{"compound": "dicobalt hexacarbonyl tert-butylacetylene adsorbed on bare monoclinic ZrO2(-111)", "system": "coverage 0.75 per nm², reacted: 2 of its O on 1 Zr, 1 of its Co on 1 O, rearranged, and in the adsorbate 1 Co-C bond opened and 1 C-C and 1 Co-C bonds formed", "method": "ωB97M-V//r2SCAN+rVV10", "remark": "not checked against measurements; other products may be lower", "ΔE_ads, reactive, from the gas phase (exothermic < 0) [eV]": -2.05}
{"compound": "hydroxyl-covered (0001) face of alpha-Al2O3 with 15.3 bridged OH groups/nm²", "system": "band of the O-H stretch of weakly hydrogen-bonded OH bonded to two Al (the lower in wavenumber of 2 such; one mode per cell) at the reacting site after the step O-H* + SiMe2(NMe2)2 → O-SiMe2(NMe2)* + HNMe2, 1.4 nm² supercell", "method": "rev-vdW-DF2", "remark": "not checked against measurements; the product may have lower forms", "IR band intensity per simulation cell (electric field along the surface normal) [km/mol]": 24}
{"compound": "In-Ga-Zn oxide (amorphous, 5:1:3 metal atomic ratio)", "system": "O atom (bonded to 3 In; 3.93 Å from the defect) at interstitial H (charge +1; as a hydroxyl; nearest metals Zn at 2.3 Å, In at 2.6 Å, In at 2.7 Å, In at 2.8 Å and In at 2.9 Å)", "method": "r2SCAN meta-GGA", "remark": "not checked against measurements; a learned potential made the glass; without the cell's charged background, about 0.2 eV higher per unit of positive charge; with the core hole its sign may differ", "initial-state ΔBE(O 1s) vs. the O mean in the defect-free film [eV]": -0.58, "O 1s binding energy shift in the initial-state approximation, relative to the same atom without the defect [eV]": 0.33}
{"compound": "InGaZnO4 (space group R3m) with 6.25% Si substitution on the In sublattice (7.7×10²⁰ cm⁻³)", "system": "crystalline, separate Ga and Zn layers, periodic dopants (q = 0), undoped r2SCAN cell, w/o SOC", "method": "LAK on r2SCAN geometries", "remark": "the same calculation in HSE06 missed its lab check", "Burstein–Moss shift ΔE_BM (undoped host, rigid bands, same electron concentration) [eV]": 0.979, "optical mass for the same number of electrons added to the frozen bands of the undoped host [m_e]": 0.394, "unscreened ħω_p (undoped host, rigid bands, same electron concentration) [eV]": 1.64}
{"compound": "Si–N bond-breaking reaction between H2SO4 and SiF3-N(SiH3)2 (silicon nitride in the cluster approximation) under aqueous conditions", "system": "associative alternative to the most favorable pathway found, 1 M etchant as a preformed complex, 3 added explicit waters", "method": "r2SCAN-D4/SMD//B3LYP-D4", "remark": "this method missed its lab check; rough, as a constrained structure stands in for a saddle; ωB97M-V's Si-N barriers are far below those from measured etch rates", "effective activation Gibbs energy at 25 °C (maximum rise above the lowest preceding minimum, reactants included) [kJ mol⁻¹]": 51.0}
{"compound": "B2 AlRu", "system": "Nb_Al center", "method": "RPBE", "remark": "not checked against measurements", "principal value of the isotropic elastic dipole tensor, P (positive = expansive) [eV]": 6.1}
{"compound": "unsupported 6-cation-layer (010) slab cleaved from ferroelectric o-Hf0.5Zr0.5O2 (Pca21)", "system": "polar c axis, layer-by-layer Hf/Zr ordering, 1 adsorbed H2O per face per 27 Å² surface unit cell", "method": "r2SCAN+rVV10", "remark": "not checked against measurements", "average M–OH bond length for surface OH coordinated to 2 cations [Å]": 2.10, "average Bader charge of surface OH bonded to 2 cations [e]": -0.66}
{"compound": "LaMgSi2", "space_group": "I41/amd", "system": "r2SCAN structure", "method": "HSE06 hybrid DFT", "ballistic conductance per unit area across the (001) plane [×10¹⁵ S/m²]": 0.132, "ballistic conductance per unit area across the (100) plane [×10¹⁵ S/m²]": 0.250, "ballistic conductance per unit area across the (110) plane [×10¹⁵ S/m²]": 0.250, "ballistic conductance per unit area across the (101) plane [×10¹⁵ S/m²]": 0.251, "ballistic conductance per unit area across the (111) plane [×10¹⁵ S/m²]": 0.250}
{"compound": "electron ionization of gaseous TiCl3(NH2) with neutral loss of TiCl3 to leave NH2⁺ and 2 free electrons", "method": "CCSD(T)//ωB97X-D3(BJ)", "remark": "not checked against measurements; some of this molecule's thresholds have a large triples correction", "thermodynamic energy threshold E_thr at 0 K [eV]": 14.67}
{"compound": "CoSi", "space_group": "P213", "system": "O trapped at a vacancy of Si, O next to 1 Si and 3 Co, including the vacancy's formation, O taken from O2 gas, removed Si referred to the pure element", "method": "RPBE on rescaled r2SCAN geometries", "remark": "not checked against measurements", "dissolution energy neglecting zero-point vibrations [eV]": 2.10, "ΔE_sol (with r2SCAN ZPE correction) [eV]": 2.14}
{"compound": "V_O containing one H in amorphous In_5Ga_1Zn_6O_x", "method": "r2SCAN meta-GGA", "remark": "a learned potential made the glass; not checked against measurements; leaves out levels buried in the valence band; some of its traps are shallow in r2SCAN, and may ionise in a larger cell", "standard deviation over sites of the occupied Kohn-Sham defect level, charge -1 [eV]": 0.20}
{"compound": "free-standing brookite TiO2 nanosheet with (100) faces and 6 cation layers", "system": "1 O removed from each face of the 28 Å² slab cell with 2 F added for each one, indexed using cell edges of 9.2, 5.4 and 5.1 Å", "method": "r2SCAN+rVV10", "remark": "not checked against measurements", "effective coordination number (ECN) in cation layer 1 from the surface, top and bottom averaged": 4.9, "effective coordination number (ECN) in cation layer 2 from the surface, top and bottom averaged": 5.9, "effective coordination number (ECN) in cation layer 3 from the surface, top and bottom averaged": 5.8}